Computed values

When a ScAlCTe(11-20) slab (R3m) (3.8 Å film) is calculated with DFT-PBEsol, the VBM depth below vacuum is 5.12 eV. When a rock-salt PbTe(001) slab (Fm-3m) (9.8 Å film) is calculated with DFT (LDA), the VBM depth below vacuum is 4.99 eV. When PbTe (Fm-3m) is measured, the ionisation energy is 4.9 eV (photoemission threshold). We ran DFT-PBE on an A-type La₂O₃(0001) slab (12.1 Å film) and found that its VBM depth below vacuum is 5.37 eV. When a Ga₃P₂As(11-20) slab (P3m1) (5.8 Å film) is calculated with DFT-r2SCAN, the VBM depth below vacuum is 5.46 eV. When a HfZrO₄(110) slab (I4₁/a) (7.2 Å film) is calculated with WC, the VBM depth below vacuum is 5.99 eV. We ran AM05 on the (010) surface of ZrO2 (Pnma) (3.4 Å film) and found that its VBM depth below vacuum is 6.99 eV. We ran rev-vdW-DF2 on a sheet of GeSb2Se4 (R3m) (1 layer) (remark: doubtful) and found that its VBM depth below vacuum is 5.05 eV. When a ZrTiO₄(100) slab (Pmn2₁) (5.8 Å film) is calculated with DFT-HSE06, the VBM depth below vacuum is 8.62 eV. When the (100) surface of Zn5SeTe4 (Imm2) (6.4 Å film) is calculated with DFT-PBEsol, the VBM depth below vacuum is 5.29 eV. When a Li₂GaAlO₄(010) slab (C2/m) (7.1 Å film) is calculated with PBE+D3(BJ), the VBM depth below vacuum is 5.78 eV. We ran DFT (LDA) on the (11-20) surface of GaVC2 (R3m) (9.8 Å film) and found that its VBM depth below vacuum is 4.71 eV. We ran DFT-HSE06 on a sheet of HfSSe (remark: doubtful) and found that its VBM depth below vacuum is 6.18 eV. When the (001) surface of Ta2O5 (C2/m) (13.8 Å film) is calculated with DFT-PBE, the VBM depth below vacuum is 6.37 eV. We ran DFT-PBEsol on a Cd₅S₄Se(11-20) slab (R3m) (8.3 Å film) and found that its VBM depth below vacuum is 5.93 eV. When a sheet of SnGeBi4Te8 (Cm) (1 layer) is calculated with PBE0@PBE (remark: doubtful), the VBM depth below vacuum is 5.55 eV. We ran DFT-PBE on a neutral W monovacancy in a sheet of WS₂ (36-atom cell) and found that its VBM depth below vacuum is 5.62 eV. We ran DFT-PBE on a CdHgSTe(11-20) slab (P3m1) (8.7 Å film) and found that its VBM depth below vacuum is 5.36 eV. We ran RPBE on a (001) film of CaO (about 14 Å thick, with Mg for the outermost Ca) and found that its VBM depth below vacuum is 5.35 eV. When a neutral Se monovacancy (site 2 of 2) in a sheet of Ga₆Se₃Te₂S (36-atom cell) is calculated with WC (remark: doubtful), the VBM depth below vacuum is 5.38 eV. We ran revPBE+D3 on a beta-Si₃N₄(0001) slab (P6₃/m) (7.3 Å film) and found that its VBM depth below vacuum is 5.65 eV. We ran DFT-HSE06 on a sheet of 1T-HfSe2 (P-3m1) (1 layer) and found that its VBM depth below vacuum is 5.99 eV. When a SrCdZnAs₂(11-20) slab (P3m1) (4.3 Å film) is calculated with DFT-PBE, the VBM depth below vacuum is 4.34 eV. When a CdBiS₂Br(110) slab (C2/m) (7.8 Å film) is calculated with DFT-PBE, the VBM depth below vacuum is 6.19 eV. When a sheet of VAsO₅ (P-1) (1 layer) is calculated with LDA+U, the VBM depth below vacuum is 8.81 eV. We ran DFT-r2SCAN on a BeCdSn₂P₄(100) slab (I-4) (14.2 Å film) and found that its VBM depth below vacuum is 4.87 eV. We ran DFT-PBE on a ScIn₂N₃(100) slab (Cmc2₁) (16.0 Å film) and found that its VBM depth below vacuum is 5.39 eV. We ran r2SCAN+D3(BJ)-ATM on a sheet of NbMoReS6 (Cm) (3 layers) (remark: doubtful) and found that its VBM depth below vacuum is 5.39 eV. When a sheet of TiPBr (P3m1) (2 layers) is calculated with DFT (LDA) (remark: doubtful), the VBM depth below vacuum is 5.23 eV. We ran DFT-HSE06 on a tetragonal Cu₂CdGeSe₄(100) slab (14.3 Å film) and found that its VBM depth below vacuum is 6.16 eV. When a Ga₃Al₂P₅(11-20) slab (R3m) (7.8 Å film) is calculated with r2SCAN+D3(BJ), the VBM depth below vacuum is 5.79 eV. When a Cd₂ZnS₂Se(100) slab (I-4m2) (4.1 Å film) is calculated with PBE+D3, the VBM depth below vacuum is 5.58 eV. We ran HSE06@PBE on a wurtzite ZnTe(10-10) slab (P6₃mc) (3.8 Å film) and found that its VBM depth below vacuum is 5.95 eV. When ZnTe (phase not stated) is measured, the ionisation energy is 5.76 eV (photothreshold).